First-principles data

GGA-PBEsol predicts that InGa3Se4Te2 (Cm) has an electron effective mass of 0.10 m_e.
M06-SX predicts that ZnCu2SiTe3S (Pc) has a calculated smallest direct gap of 1.407 eV and a median energy of the optical transitions of 5.184 eV.
GGA-PBEsol predicts that Pb4HfZr3S12 (Pm) has an electron effective mass of 0.73 m_e.
r2SCAN meta-GGA predicts that Hf3Zr3Ge2Si (P-62m) has a density of states within about 0.2 eV of the Fermi level of 0.444 states/eV per atom.
AK13 gives RaMnTeO6 (P312) (at 4 GPa) a hole mass (harmonic mean over directions) of 2.776 m_e and a largest spin moment on one atom of 2.914 μB.
HSE06 hybrid DFT predicts that Mg4Pb (P-3m1) has a calculated band gap of 0.00 eV.
r2SCAN meta-GGA gives MgTaPt6 (P4/mmm) a lowest optical phonon at the zone centre (negative if imaginary) of 91.88 cm⁻¹.
PET-MAD-S 1.6 (machine-learned potential) predicts that Sc2ZnSb4 (P-4m2) (+1.6% biaxial strain in the (001) plane, other dimensions held) has an energy relative to the unstrained cell of 6.463 meV/atom and a mean in-plane stress, positive in tension of 2.582 GPa.
GGA-PBEsol predicts that PuPd (Pnma) has a magnetic moment of 2.79 μB/atom.
r2SCAN meta-GGA predicts that U2TlSe6 (Immm) has a density of states within about 0.2 eV of the Fermi level of 0.229 states/eV per atom, a spin polarisation near the Fermi level of 62.44 % and a largest spin moment on one atom of 2.018 μB.
PBEsol+SOC gives TiVSn2S8 (P-3m1) a magnetic moment of 0.08 μB/atom.
PET-MAD-S 1.6 (machine-learned potential) predicts that alpha-hafnium has an energy relative to the R-3m structure of -39.21 meV/atom.